| Crystal | Space group | Functional | Remark | Result |
|---|---|---|---|---|
| monoclinic Cr₂Pd₃Pt₅ | Pm, #6 | DFT-PBEsol | not the ground state | density of states within about 0.4 eV of the Fermi level 1.311 states/eV per atom; spin polarisation near the Fermi level 22.27 %; shear modulus (Hill average) 88.38 GPa; Young's modulus (Hill average) 228.2 GPa; highest zone-centre vibration of the computed cell 209.8 cm⁻¹; largest spin moment on one atom 2.352 μB |
| monoclinic BaSr₂SnN | P2/m, #10 | DFT (r2SCAN) | - | density of states within about 0.4 eV of the Fermi level 0.849 states/eV per atom |